HfZrO4 (space group Pc), +1% biaxial strain in the (001) plane, other dimensions held by PBEsol -> average nearest-neighbor distance 2.070 angstrom, shortest center-to-vertex distance in the O coordination polyhedron 2.043 angstrom, maximum first-shell O–neighbour separation r_max 2.265 angstrom
CdAgMg₂ (space group No. 225), uniaxial ε_[111] = +2%, ε⊥ = 0 by PBEsol -> average nearest-neighbor distance 2.909 angstrom, shortest center-to-vertex distance in the Cd coordination polyhedron 2.912 angstrom, maximum first-shell Cd–neighbour separation r_max 2.955 angstrom
AlGa₂As₃ (space group No. 8), uniaxial ε_[100] = -1.5%, ε⊥ = 0 by PBE -> average nearest-neighbor distance 2.471 angstrom, shortest center-to-vertex distance in the As coordination polyhedron 2.462 angstrom, maximum first-shell As–neighbour separation r_max 2.494 angstrom
HfSrTe₆, 2D slab, biaxially strained in plane by +2% by PBEsol -> average nearest-neighbor distance 3.078 angstrom, distance between the outermost atomic planes 9.012 angstrom, shortest center-to-vertex distance in the Te coordination polyhedron 2.902 angstrom, maximum first-shell Te–neighbour separation r_max 3.760 angstrom
NiCoTaSi₂ (space group No. 119), at the lattice parameters of HfCoNiSi₂ by PBEsol -> average nearest-neighbor distance 2.356 angstrom, mean distance between the tantalum site and the 16 closest atoms 2.940 angstrom
LuKSTe (space group No. 160), at the lattice parameters of KLaSTe by PBE -> average nearest-neighbor distance 3.086 angstrom, mean distance between the lutetium site and the 6 closest atoms 2.993 angstrom
K2Hf2O5 (space group Pnna), -2.25% biaxial strain in the (001) plane, other dimensions held by PBEsol -> average nearest-neighbor distance 2.118 angstrom, shortest center-to-vertex distance in the K coordination polyhedron 2.478 angstrom, maximum first-shell K–neighbour separation r_max 2.662 angstrom
Zr4Al3C6 (space group P63/mmc), +2% uniaxial strain along [11-20], other dimensions held by r²SCAN -> average nearest-neighbor distance 2.174 angstrom, shortest center-to-vertex distance in the Al coordination polyhedron 1.949 angstrom, maximum first-shell Al–neighbour separation r_max 2.075 angstrom
Fe₂BiTiO₆ (space group No. 146), +1.12% [112̄0]/[0001] shear strain by PBE (remark: not the ground state) -> average nearest-neighbor distance 1.991 angstrom, shortest center-to-vertex distance in the Fe coordination polyhedron 1.962 angstrom, maximum first-shell Fe–neighbour separation r_max 2.267 angstrom
MoGeSi (space group No. 11), uniaxial ε_[100] = +3%, ε⊥ = 0 by PBE -> average nearest-neighbor distance 2.578 angstrom, shortest center-to-vertex distance in the Ge coordination polyhedron 2.547 angstrom, maximum first-shell Ge–neighbour separation r_max 3.115 angstrom
Al3B4N6P (space group Imm2), +3% biaxial strain in the (100) plane, other dimensions held by PBE -> average nearest-neighbor distance 1.732 angstrom, shortest center-to-vertex distance in the B coordination polyhedron 1.635 angstrom, maximum first-shell B–neighbour separation r_max 1.742 angstrom
Sn₂TiS₃Se₃, 2D slab, uniaxial strain εxx = +1%, x ∥ shortest lattice vector by r²SCAN -> average nearest-neighbor distance 2.531 angstrom, distance between the outermost atomic planes 2.939 angstrom, shortest center-to-vertex distance in the S coordination polyhedron 2.394 angstrom, maximum first-shell S–neighbour separation r_max 2.644 angstrom, in-plane transverse strain -0.300 %
ordered RuGe₀.₂₅Si₀.₇₅ (space group No. 146), at the lattice parameters of Co₄GeSi₃ by PBEsol -> average nearest-neighbor distance 2.298 angstrom, mean distance between the ruthenium site and the 13 closest atoms 2.537 angstrom
PtSnS₄ (space group No. 10), +2% (100) biaxial strain, out-of-plane dimension fixed by PBE+D3(BJ) -> average nearest-neighbor distance 2.444 angstrom, shortest center-to-vertex distance in the Sn coordination polyhedron 2.584 angstrom, maximum first-shell Sn–neighbour separation r_max 2.604 angstrom
ordered Sn₀.₁₂₅Si₀.₃₇₅Ge₀.₅ (space group No. 38), +1.2% [100]/[001] shear strain by PBE -> average nearest-neighbor distance 2.449 angstrom, shortest center-to-vertex distance in the Ge coordination polyhedron 2.401 angstrom, maximum first-shell Ge–neighbour separation r_max 2.612 angstrom
MoWTaAs₃ (space group No. 187), at the lattice parameters of TaWMoP₃ by PBEsol -> average nearest-neighbor distance 2.459 angstrom, mean distance between the arsenic site and the 6 closest atoms 2.467 angstrom
TiTaAlC (space group P-3m1), +3% biaxial strain in the (0001) plane, other dimensions held by PBEsol -> average nearest-neighbor distance 2.349 angstrom, shortest center-to-vertex distance in the Ta coordination polyhedron 2.190 angstrom, maximum first-shell Ta–neighbour separation r_max 2.190 angstrom
Ga3As2Sb (space group Cm), +1.6% uniaxial strain along [001], other dimensions held by PBE -> average nearest-neighbor distance 2.539 angstrom, shortest center-to-vertex distance in the Ga coordination polyhedron 2.484 angstrom, maximum first-shell Ga–neighbour separation r_max 2.689 angstrom
Co₃Mn (space group No. 221), at the lattice parameters of TiCo₃ by PBE -> average nearest-neighbor distance 2.547 angstrom, mean distance between the manganese site and the 12 closest atoms 2.547 angstrom
ordered Cd₀.₅Zn₀.₅WO₄ (space group No. 3), +3% [001]/[010] shear strain by PBEsol -> average nearest-neighbor distance 1.893 angstrom, shortest center-to-vertex distance in the O coordination polyhedron 1.798 angstrom, maximum first-shell O–neighbour separation r_max 2.425 angstrom
ordered TiGa₀.₅Al₀.₅ (space group No. 123), +2.25% (001) biaxial strain, out-of-plane dimension fixed by PBE -> average nearest-neighbor distance 2.851 angstrom, shortest center-to-vertex distance in the Ti coordination polyhedron 2.839 angstrom, maximum first-shell Ti–neighbour separation r_max 2.890 angstrom
MnKRbF₄ (space group No. 107), +3% (100) biaxial strain, out-of-plane dimension fixed by PBE -> average nearest-neighbor distance 2.354 angstrom, shortest center-to-vertex distance in the F coordination polyhedron 2.127 angstrom, maximum first-shell F–neighbour separation r_max 2.208 angstrom
MnPbI₄ (space group No. 166), at the lattice parameters of PbCdI₄ by PBE+D3(BJ) -> average nearest-neighbor distance 3.091 angstrom, mean distance between the manganese site and the 6 closest atoms 2.960 angstrom
TaAlCSi (space group No. 160), at the lattice parameters of HfTaCSi by r²SCAN -> average nearest-neighbor distance 2.311 angstrom, mean distance between the aluminum site and the 3 closest atoms 2.108 angstrom